Within MACE-MPA-0+D3(BJ) (machine-learned potential), a (100)-oriented surface of Ga5P3As2 (Imm2, no. 44) (d_slab = 5.9 Å) is found to have a specific surface energy of 0.93 J m⁻².

Within MACE-MPA-0 (machine-learned potential), a (100)-oriented surface of Co7Cu (Imm2, no. 44) (d_slab = 4.9 Å) is found to have a specific surface energy of 2.41 J m⁻².

Within HSE06 hybrid DFT, the (110) surface of Pd2InGa (P4/mmm) (6.5 Å film) (remark: doubtful: it includes the strain energy of another functional's geometry) is found to have a specific surface energy of 0.99 J m⁻².

Within DFT (PBEsol), a (100)-oriented surface of KNOF2 (Pnma, no. 62) (d_slab = 3.4 Å) is found to have a specific surface energy of 0.15 J m⁻².

Within r2SCAN meta-GGA, a (110)-oriented surface of HfMoN (P4/nmm, no. 129) (d_slab = 9.0 Å) is found to have a specific surface energy of 2.15 J m⁻².

A (11-20)-oriented surface of KLi2AsBr6 (R-3, no. 148) (d_slab = 6.7 Å) was studied in PBEsol+D3 (remark: doubtful: it includes the strain energy of another functional's geometry), where its specific surface energy equals 0.26 J m⁻².

A (001)-oriented surface of AuSnSb (P213, no. 198) (d_slab = 10.0 Å) was studied in HSE06 hybrid DFT (remark: doubtful: it includes the strain energy of another functional's geometry), where its specific surface energy equals 0.39 J m⁻².

The (10-11) surface of Ta6Zn7 (R-3m) (8.5 Å film) was studied in HISS (remark: doubtful: it includes the strain energy of another functional's geometry), where its specific surface energy equals 2.72 J m⁻².